Calculated properties

Compound  System  Method  Remark  Result
rearranged configuration of F- and NH-bearing amorphous Si3N4  one impact of a neutral 15 eV Ar atom, incident along the normal, aimed at a point 0.1 Å from the middle of the widest gap between the top atoms, trajectory axis 0.24 Å from H sitting 1.7 Å below the top and 0.37 Å from N sitting 2.5 Å below the top, slab temperature 0 K, depth below the host's uppermost atom (above it counts as negative)  r2SCAN molecular dynamics  the total energy wasn't well conserved; one trajectory, not a mean; a learned potential made the glass  kinetic energy of the projectile (at 1.3 fs) 15.04 eV; kinetic energy of the projectile (at 8.8 fs) 14.98 eV; kinetic energy of the projectile (at 16.3 fs) 14.04 eV; kinetic energy of the projectile (at 24.3 fs) 9.68 eV; kinetic energy of the projectile (at 29.4 fs) 6.09 eV; kinetic energy of the projectile (at 36.6 fs) 2.89 eV
single layer of WS2  one impact of a neutral 5 eV H atom, at normal incidence, trajectory 0.49 Å from the outermost S and 1.42 Å from W lying 1.6 Å below the top, 0 K substrate, depths referenced to the uppermost host atom, positive downward, negative above it  r2SCAN molecular dynamics  one trajectory, not a mean  kinetic energy of the projectile (at 0.3 fs) 5.03 eV; kinetic energy of the projectile (at 2.3 fs) 5.04 eV; kinetic energy of the projectile (at 4.3 fs) 5.04 eV; kinetic energy of the projectile (at 6.4 fs) 4.38 eV; kinetic energy of the projectile (at 7.8 fs) 1.43 eV; kinetic energy of the projectile (at 9.2 fs) 4.37 eV
Si(100)-(2×1):F with one F per dimer Si atom  one impact of a neutral 50 eV Ar atom, impact along the surface normal, aimed at 0.1 Å from the centre of the broadest gap between the top-lying atoms, b = 1.89 Å relative to Si 1.2 Å below the top and b = 0.15 Å relative to Si 2.5 Å below the top, slab at 0 K, depths from the host's highest atom, sign negative above it  r2SCAN molecular dynamics  one trajectory, not a mean  kinetic energy of the projectile (at 503.9 fs) 0.02 eV
amorphous InGaZnO4 with no surface termination  one impact of a neutral 25 eV Ar atom, incident along the normal, aimed at a point 0.1 Å from the middle of the widest gap between the top atoms, trajectory axis 1.13 Å from O sitting 1.8 Å below the top and 1.83 Å from Zn sitting 2.4 Å below the top, slab temperature 0 K, depth below the host's uppermost atom (above it counts as negative)  r2SCAN molecular dynamics  the total energy wasn't well conserved; one trajectory, not a mean; a learned potential made the glass  kinetic energy of the projectile (at 1.2 fs) 25.02 eV; kinetic energy of the projectile (at 7.1 fs) 24.87 eV; kinetic energy of the projectile (at 13.1 fs) 23.61 eV; kinetic energy of the projectile (at 19.4 fs) 19.02 eV; kinetic energy of the projectile (at 26.6 fs) 14.42 eV; kinetic energy of the projectile (at 34.2 fs) 11.86 eV
α-quartz SiO2(0001) with 9.7 geminal silanols per nm², after adding 5.6 HCl per nm²  one impact of a neutral 25 eV Ar atom, incident along the normal, aimed at a point 0.1 Å from the highest Si atom, on a line that passes 1.22 Å from Cl 0.6 Å above the top and 0.10 Å from Si 1.1 Å below the top, slab at 0 K, at the moment of the greatest force on the projectile  r2SCAN molecular dynamics  the total energy wasn't well conserved; one trajectory, not a mean  kinetic energy of the projectile 14.71 eV
single layer of WSe2  one impact of a neutral 25 eV Xe atom, at normal incidence, trajectory 0.51 Å from the outermost Se and 1.48 Å from W lying 1.7 Å below the top, 0 K substrate, depths referenced to the uppermost host atom, positive downward, negative above it  r2SCAN molecular dynamics  one trajectory, not a mean  kinetic energy of the projectile (at 75.3 fs) 1.03 eV; kinetic energy of the projectile (at 119.7 fs) 0.66 eV; kinetic energy of the projectile (at 161.7 fs) 1.68 eV; kinetic energy of the projectile (at 203.7 fs) 1.99 eV; kinetic energy of the projectile (at 239.7 fs) 2.01 eV
GaN(0001), with three Cl for every four top Ga atoms  one impact of a neutral 25 eV Ar atom, incident along the normal, aimed at a point 0.1 Å from the highest Ga atom, on a line that passes 1.78 Å from Cl 1.8 Å above the top and 1.85 Å from Cl 1.8 Å above the top, slab at 0 K, at the moment of the greatest force on the projectile  r2SCAN molecular dynamics  the total energy wasn't well conserved; one trajectory, not a mean  kinetic energy of the projectile 5.69 eV
(2×1) O overlayer of 0.5 ML coverage on Mo(110), O in threefold hollows  one impact of a neutral 50 eV Ar atom, incidence at 75° to the normal, projectile path 1.74 Å from O raised 1.1 Å above the top and 1.92 Å from O raised 1.1 Å above the top, 0 K slab, depths from the highest atom of the host, negative above it  r2SCAN molecular dynamics  one trajectory, not a mean  kinetic energy of the projectile (at 26 fs) 49.87 eV; kinetic energy of the projectile (at 30.2 fs) 49.80 eV; kinetic energy of the projectile (at 55.9 fs) 46.62 eV; kinetic energy of the projectile (at 75.1 fs) 38.71 eV; kinetic energy of the projectile (at 97 fs) 38.73 eV; kinetic energy of the projectile (at 125.5 fs) 38.75 eV
bare MgO(100) surface  one impact of a neutral 15 eV Ar atom, incident along the normal, aimed at a point 0.1 Å from the middle of the widest gap between the top atoms, on a line that passes 1.40 Å from O at the top and 1.45 Å from Mg at the top, slab at 0 K, at the moment of the greatest force on the projectile  r2SCAN molecular dynamics  the total energy wasn't well conserved; one trajectory, not a mean  kinetic energy of the projectile 4.79 eV
bare monoclinic HfO2(-111)  one impact of a neutral 25 eV Kr atom, incident along the normal, aimed at a point 0.1 Å from the highest Hf atom, on a line that passes 1.69 Å from O at the top and 0.10 Å from Hf 0.9 Å below the top, slab at 0 K, depths below the host's highest atom, negative above it  r2SCAN molecular dynamics  the total energy wasn't well conserved; one trajectory, not a mean  kinetic energy of the projectile (at 1.3 fs) 25.03 eV; kinetic energy of the projectile (at 9.8 fs) 25.05 eV; kinetic energy of the projectile (at 18.4 fs) 24.96 eV; kinetic energy of the projectile (at 27 fs) 24.02 eV; kinetic energy of the projectile (at 35.7 fs) 17.70 eV; kinetic energy of the projectile (at 43.3 fs) 3.04 eV
amorphous Al2O3 with no surface termination  one impact of a neutral 35 eV Ar atom, normal incidence, aim offset 0.1 Å from the highest Al atom, miss distances 0.10 Å from Al 0.5 Å under the top and 1.69 Å from O at the top, slab 0 K, depth below the host's highest atom, negative above  r2SCAN molecular dynamics  one trajectory, not a mean; a learned potential made the glass  kinetic energy of the projectile (at 1 fs) 35.03 eV; kinetic energy of the projectile (at 6 fs) 35.03 eV; kinetic energy of the projectile (at 11 fs) 34.78 eV; kinetic energy of the projectile (at 16 fs) 32.47 eV; kinetic energy of the projectile (at 22.3 fs) 10.44 eV; kinetic energy of the projectile (at 46.6 fs) 1.22 eV
initially bare Cu(111), after adding 9.1 Cl per nm²  one impact of a neutral 25 eV Ar atom, incident along the normal, aimed at a point 0.1 Å from the highest Cu atom, on a line that passes 1.83 Å from Cl 1.6 Å above the top and 1.97 Å from Cl 1.6 Å above the top, slab at 0 K, depths below the host's highest atom, negative above it  r2SCAN molecular dynamics  one trajectory, not a mean  kinetic energy of the projectile (at 81.1 fs) 0.80 eV; kinetic energy of the projectile (at 114.7 fs) 0.87 eV; kinetic energy of the projectile (at 145.1 fs) 0.89 eV; kinetic energy of the projectile (at 176.4 fs) 0.90 eV; kinetic energy of the projectile (at 207.6 fs) 0.89 eV
clean Si0.5Ge0.5(100) with the p(2×2) buckled-dimer reconstruction  one impact of a neutral 50 eV Ar atom, incident at 30° from the normal, on a line that passes 1.60 Å from Ge 1.5 Å below the top and 0.75 Å from Ge 2.9 Å below the top, slab at 0 K, depths below the host's highest atom, negative above it  r2SCAN molecular dynamics  one trajectory, not a mean  kinetic energy of the projectile (at 26.8 fs) 32.75 eV; kinetic energy of the projectile (at 31.3 fs) 16.55 eV; kinetic energy of the projectile (at 49 fs) 16.82 eV; kinetic energy of the projectile (at 72 fs) 13.60 eV; kinetic energy of the projectile (at 103.2 fs) 15.10 eV; kinetic energy of the projectile (at 125.8 fs) 15.61 eV